freestanding ZrO2 membrane with (011) faces and 8 cation layers, derived from the polar oIII polymorph (Pca2_1), polar axis c, with 2 × (OH⁻ added on the positive face and H⁺ added on the negative face) per 38 Å² cell by r2SCAN+rVV10 (remark: not checked against measurements) -> mean cation Bader charge Q_B in cation layer 1 from the positively polarised surface 2.62 e, mean cation Bader charge Q_B in cation layer 2 from the positively polarised surface 2.68 e, mean cation Bader charge Q_B in cation layer 3 from the positively polarised surface 2.67 e, mean cation Bader charge Q_B in cation layer 4 from the positively polarised surface 2.68 e, mean cation Bader charge Q_B in cation layer 5 from the positively polarised surface 2.68 e, mean cation Bader charge Q_B in cation layer 6 from the positively polarised surface 2.67 e
a free-standing (111) film of 4 cation layers cut from polar orthorhombic (Pca21) Hf0.5Zr0.5O2, polar axis c, Hf and Zr in alternate planes, bare by r2SCAN+rVV10 (remark: not checked against measurements) -> mean cation Bader charge Q_B in cation layer 1 from the positively polarised surface 2.64 e, mean cation Bader charge Q_B in cation layer 2 from the positively polarised surface 2.67 e, mean cation Bader charge Q_B in cation layer 3 from the positively polarised surface 2.68 e, mean cation Bader charge Q_B in cation layer 4 from the positively polarised surface 2.64 e
vacuum-separated HfO2 (112) slab containing 8 cation planes and constructed from the tetragonal structure (space group P42/nmc), indexed on a 3.6 × 3.6 × 5.2 Å cell, with 2 × (O replaced by 2 F) on each face per 36 Å² cell by r2SCAN+rVV10 (remark: not checked against measurements; it may have no barrier to the lower form; only metastable) -> avg. cation Bader charge, cation layer no. 1 from higher-vacuum-level surface 2.70 e, avg. cation Bader charge, cation layer no. 2 from higher-vacuum-level surface 2.68 e, avg. cation Bader charge, cation layer no. 3 from higher-vacuum-level surface 2.66 e, avg. cation Bader charge, cation layer no. 4 from higher-vacuum-level surface 2.66 e, avg. cation Bader charge, cation layer no. 5 from higher-vacuum-level surface 2.67 e, avg. cation Bader charge, cation layer no. 6 from higher-vacuum-level surface 2.66 e